{"formula": "monoclinic potassium calcium uranium telluride K3Ca2UTe6", "sg": "C2/m, monoclinic", "xc": "r2SCAN+rVV10", "U a-axis RMS displacement at 298 K [Å]": 0.095, "root mean square displacement (RMSD) of U along the crystallographic b axis at 298 K [Å]": 0.093, "u_rms,∥c(U, 298 K) [Å]": 0.103, "Te a-axis RMS displacement at 298 K [Å]": 0.116, "root mean square displacement (RMSD) of Te along the crystallographic b axis at 298 K [Å]": 0.115, "u_rms,∥c(Te, 298 K) [Å]": 0.118}
{"formula": "Zn2SnSiN4", "sg": "Pmn21", "xc": "r²SCAN", "remark": "signs depend on the cell's orientation", "SHG coefficient d33 [pm/V]": 4.36, "SHG coefficient d31 [pm/V]": -0.26, "SHG coefficient d32 [pm/V]": -0.09}
{"formula": "Ba4Hf3TiO12", "sg": "Amm2", "xc": "r²SCAN", "powder d_eff [pm/V]": 2.12, "maximum SHG coefficient d for parallel pump and harmonic polarizations [pm/V]": 3.46, "Miller's delta [pm/V]": 0.050}
{"formula": "perovskite IrSrO3", "xc": "r²SCAN", "O a-axis RMS displacement at 298 K [Å]": 0.103, "root mean square displacement (RMSD) of O along the crystallographic b axis at 298 K [Å]": 0.093, "u_rms,∥c(O, 298 K) [Å]": 0.089}
{"formula": "monoclinic hafnium zirconium sulfide HfZrS6", "sg": "Pm, monoclinic", "xc": "r2SCAN+rVV10", "remark": "without LO-TO splitting", "top zone-centre optical mode [cm-1]": 536}
{"formula": "Sr6YCr(BO3)6", "sg": "R-3", "xc": "r2SCAN+U", "c_v at 298 K [J g⁻¹ K⁻¹]": 0.528}
{"formula": "tetragonal CuMnAs", "sg": "P4/nmm, tetragonal", "xc": "r²SCAN", "single-axis rms displacement u_rms (Mn, 0 K) [Å]": 0.050, "single-axis rms displacement u_rms (Cu, 0 K) [Å]": 0.050, "single-axis rms displacement u_rms (As, 0 K) [Å]": 0.041}
{"formula": "orthorhombic yttrium silicide Y8Si11", "sg": "Imm2, orthorhombic", "xc": "r²SCAN", "superconducting transition temperature for μ* = 0.10 [K]": 0.39, "superconducting transition temperature for μ* = 0.16 [K]": 0.00}
{"formula": "rhombohedral bismuth copper iron oxide Bi2CuFeO6", "sg": "R3, rhombohedral", "xc": "r2SCAN+U and HSE06", "remark": "signs depend on the cell's orientation", "piezoelectric constant e11 [C m⁻²]": -0.24, "piezoelectric constant e14 [C m⁻²]": 0.22, "piezoelectric constant e15 [C m⁻²]": 2.50, "piezoelectric constant e22 [C m⁻²]": 1.11, "piezoelectric constant e31 [C m⁻²]": 1.97, "piezoelectric constant e33 [C m⁻²]": 3.19}
{"formula": "trigonal PdCoTeO6", "sg": "P-31c, trigonal", "case": "calculated at 600 K", "xc": "r2SCAN+U", "median mean free path of heat carriers [nm]": 21, "median group speed of heat-conducting phonon modes [km/s]": 3.2, "median relaxation time τ of the heat carriers [ps]": 6.1}
{"formula": "orthorhombic IO2F", "sg": "P2_12_12_1, orthorhombic", "xc": "r2SCAN and r2SCAN+rVV10", "remark": "signs depend on the cell's orientation", "linear electrooptic coefficient r63 (ionic term) [pm/V]": 7.77, "linear electrooptic coefficient r52 (ionic term) [pm/V]": 6.78, "linear electrooptic coefficient r41 (ionic term) [pm/V]": 4.24}
{"formula": "hexagonal rubidium selenide Rb2Se2", "sg": "P-62m, hexagonal", "xc": "r2SCAN+rVV10 and r2SCAN", "main Raman peak position [cm-1]": 257, "strongest Raman peak area as % of total spectral area": 69, "scattering efficiency of the most intense Raman band [×10⁻⁹ per cm per sr]": 820, "Raman efficiency summed over all modes [×10⁻⁹ per cm per sr]": 1200, "average electronic contribution to the dielectric constant": 3.29}
{"formula": "NaMnVO4", "sg": "Pnma", "xc": "HSE", "clamped-ion dielectric permittivity ε(∞)": 3.79, "refraction index": 1.95, "Δn": 0.075, "reflectance in the transparent region below the gap": 0.103, "electronic polarisability [Å³ per formula unit]": 9.96}
{"formula": "monoclinic MnNa2SiO4", "sg": "Pc, monoclinic", "xc": "r2SCAN+U and HSE06", "remark": "signs depend on the cell's orientation", "piezoelectric strain coefficient d11 [pC/N]": -13.1, "piezoelectric strain coefficient d12 [pC/N]": 2.4, "piezoelectric strain coefficient d13 [pC/N]": 9.4, "piezoelectric strain coefficient d15 [pC/N]": 0.3, "piezoelectric strain coefficient d24 [pC/N]": 0.0, "piezoelectric strain coefficient d26 [pC/N]": 12.7}
{"formula": "cubic manganese indium chromium sulfide MnInCr4S8", "sg": "F-43m, cubic", "case": "calculated at 300 K", "xc": "r²SCAN", "100 × F_cubic/F_harmonic at classical thermal displacements": 18, "100 × τ_4ph⁻¹/τ_total⁻¹ for heat-carrying modes": 4, "coherence contribution to lattice thermal conductivity in percent": 2}
{"formula": "monoclinic nickel telluride Ni3Te2", "sg": "P2_1/m, monoclinic", "xc": "r²SCAN", "highest phonon frequency ω_max [cm-1]": 243, "⟨ω_ph⟩ [cm-1]": 144, "Debye temperature from the mean phonon frequency [K]": 276, "width of the widest forbidden frequency range between phonon bands [cm-1]": 0, "ZPVE [meV per atom]": 26.7, "c_v at 298 K [J g⁻¹ K⁻¹]": 0.276}
{"formula": "Tb3CuSiS7", "sg": "P63", "case": "at 600 K", "xc": "r²SCAN", "50% quantile of the κ_L-weighted phonon frequency distribution for a 100 nm grain size [cm-1]": 44, "90% quantile of the κ_L-weighted phonon frequency distribution for a 100 nm grain size [cm-1]": 114}
{"formula": "NbMo5", "sg": "Cmmm", "xc": "r²SCAN", "plasma frequency along the a axis [eV]": 7.7, "ω_p (E ∥ b) [eV]": 7.4, "c-axis plasma frequency [eV]": 7.4}
{"formula": "rhombohedral barium nickel cobalt oxide BaNiCo3O8", "sg": "R-3m, rhombohedral", "xc": "HSE", "clamped-ion dielectric permittivity ε(∞)": 6.41, "refraction index": 2.53, "Δn": 1.124, "reflectance in the transparent region below the gap": 0.188, "electronic polarisability [Å³ per formula unit]": 27.1}
{"formula": "monoclinic Ge3AsP2", "sg": "C2/m, monoclinic", "xc": "r2SCAN+rVV10 and r2SCAN", "dimensionless Fröhlich coupling strength for electrons": 0.082, "conduction-band polaron binding energy [meV]": 2.8, "m*_pol (electron) [m_e]": 0.40, "hole Fröhlich coupling constant": 0.109, "binding energy of the hole polaron [meV]": 3.7, "polaronic hole mass [m_e]": 0.37}
{"formula": "orthorhombic barium bismuth indium oxide Ba4BiInO8", "sg": "Cmmm, orthorhombic", "case": "hole transport", "xc": "HSE06 with spin–orbit coupling", "S (300 K, doping 1e+18 cm⁻³) [μV K⁻¹]": 628, "S (300 K, doping 1e+19 cm⁻³) [μV K⁻¹]": 430, "S (300 K, doping 1e+20 cm⁻³) [μV K⁻¹]": 236, "S (300 K, doping 1e+21 cm⁻³) [μV K⁻¹]": 70}
{"formula": "orthorhombic bismuth indium tin sulfide BiInSn2S5", "sg": "Cmc2_1, orthorhombic", "xc": "r2SCAN+rVV10 and r2SCAN", "main Raman peak position [cm-1]": 204, "strongest Raman peak area as % of total spectral area": 13, "scattering efficiency of the most intense Raman band [×10⁻⁹ per cm per sr]": 6600, "Raman efficiency summed over all modes [×10⁻⁹ per cm per sr]": 52000, "average electronic contribution to the dielectric constant": 10.86}
{"formula": "monoclinic Ga10Ba3GeO20", "sg": "C2/m, monoclinic", "xc": "r²SCAN", "dimensionless Fröhlich coupling strength for electrons": 2.16, "conduction-band polaron binding energy [meV]": 109, "m*_pol (electron) [m_e]": 0.50, "hole Fröhlich coupling constant": 8.66, "average longitudinal optical (LO) phonon energy [meV]": 49}
{"formula": "Cu3NbSeS3", "sg": "R3m", "xc": "r²SCAN", "remark": "signs depend on the cell's orientation", "piezoelectric strain coefficient d15 [pC/N]": -2.9, "piezoelectric strain coefficient d22 [pC/N]": -2.3, "piezoelectric strain coefficient d31 [pC/N]": -1.4, "piezoelectric strain coefficient d33 [pC/N]": 2.1}
{"formula": "orthorhombic yttrium germanide YGe", "sg": "Pnma, orthorhombic", "xc": "r²SCAN", "Y-projected mean phonon frequency [cm-1]": 146, "Ge-projected mean phonon frequency [cm-1]": 151}
{"formula": "monoclinic Au2B2Se3S", "sg": "C2, monoclinic", "xc": "r²SCAN", "n for E ∥ (θ = 53° from z, φ = 0° from x)": 3.074, "n for E ∥ (θ = 37° from z, φ = 180° from x)": 3.279, "refractive index for light polarized along the b axis": 3.303}
{"formula": "orthorhombic strontium nickel oxide Sr3Ni2O5", "sg": "Immm, orthorhombic", "case": "calculated at 300 K", "xc": "r2SCAN+U", "frequency at 50% cumulative lattice thermal conductivity [cm-1]": 79, "frequency at 90% cumulative lattice thermal conductivity [cm-1]": 227}
{"formula": "AgCrP2S6", "sg": "P2/c", "xc": "r2SCAN+rVV10", "highest phonon frequency ω_max [cm-1]": 661, "⟨ω_ph⟩ [cm-1]": 263, "Debye temperature from the mean phonon frequency [K]": 505, "width of the widest forbidden frequency range between phonon bands [cm-1]": 71, "ZPVE [meV per atom]": 49.0, "c_v at 298 K [J g⁻¹ K⁻¹]": 0.511}
{"formula": "tetragonal barium gallium tin selenide Ba4Ga4SnSe12", "sg": "P-42_1c, tetragonal", "xc": "r2SCAN+rVV10", "Ba-projected mean phonon frequency [cm-1]": 78, "Ga-projected mean phonon frequency [cm-1]": 180, "Sn-projected mean phonon frequency [cm-1]": 146, "Se-projected mean phonon frequency [cm-1]": 135}
{"formula": "monoclinic calcium magnesium gallium nitride CaMg2Ga2N4", "sg": "Cm, monoclinic", "case": "free carriers (electrons)", "xc": "r2SCAN with spin–orbit coupling", "maximum PF/τ at 300 K [×10¹⁰ W/(m K² s)]": 1.9, "maximum PF/τ at 600 K [×10¹⁰ W/(m K² s)]": 5.3, "maximum PF/τ at 900 K [×10¹⁰ W/(m K² s)]": 9.4}
{"formula": "monoclinic ZnCdTeSe", "sg": "Cc, monoclinic", "case": "hole transport", "xc": "HSE06 with spin–orbit coupling", "maximum PF/τ at 300 K [×10¹⁰ W/(m K² s)]": 5.5, "maximum PF/τ at 600 K [×10¹⁰ W/(m K² s)]": 18, "maximum PF/τ at 900 K [×10¹⁰ W/(m K² s)]": 33}
{"formula": "orthorhombic yttrium scandium oxide YScO3", "sg": "Ibca, orthorhombic", "case": "free carriers (electrons)", "xc": "r2SCAN with spin–orbit coupling", "S (600 K, doping 1e+18 cm⁻³) [μV K⁻¹]": -581, "S (600 K, doping 1e+19 cm⁻³) [μV K⁻¹]": -384, "S (600 K, doping 1e+20 cm⁻³) [μV K⁻¹]": -201, "S (600 K, doping 1e+21 cm⁻³) [μV K⁻¹]": -80}